Computed values

Calculations on Ca2Pt2Sb (space group C2/c, no. 15) with r2SCAN meta-GGA yield a N(E_F) with SOC of 0.40 per eV per atom.
Calculations on Na3NpSn2Se6 (space group C2/m, no. 12) with r²SCAN+rVV10 yield a N(E_F) with SOC of 0.32 per eV per atom.
Calculations on VTeS2 (space group P2/m, no. 10) with r²SCAN+rVV10 yield a N(E_F) with SOC of 0.39 per eV per atom.
With r2SCAN meta-GGA, we obtain for SmPt2Si2 (space group P4/nmm, no. 129) a N(E_F) with SOC of 0.46 per eV per atom.
Calculations on Y9Mg5Pt4 (space group P4/mmm, no. 123) with r2SCAN meta-GGA yield a N(E_F) with SOC of 0.71 per eV per atom and a cohesive energy E_c including the spin-orbit interaction of 4.36 eV atom⁻¹.
Calculations on Dy3PbC (space group Pm-3m, no. 221) with r2SCAN meta-GGA yield a N(E_F) with SOC of 0.43 per eV per atom.
With r2SCAN meta-GGA, we obtain for RuRh2Au (space group P4/mmm) a N(E_F) with SOC of 0.87 per eV per atom.
Calculations on Ba2Pd4Zn3Sn (space group P-4m2) with r2SCAN meta-GGA yield a N(E_F) with SOC of 0.50 per eV per atom.
With r2SCAN meta-GGA, we obtain for Ti5Sb3S (space group P63/mcm, no. 193) a N(E_F) with SOC of 0.65 per eV per atom.
Calculations on La2Au4Ga3Bi (space group P-4m2) with r2SCAN meta-GGA yield a N(E_F) with SOC of 0.45 per eV per atom.
Calculations on NiAs-type IrSn (space group P63/mmc, no. 194) with r2SCAN meta-GGA yield a N(E_F) with SOC of 0.41 per eV per atom.
Calculations on HfZr2Pd4P4 (space group Pm, no. 6) with r2SCAN meta-GGA yield a N(E_F) with SOC of 0.10 per eV per atom.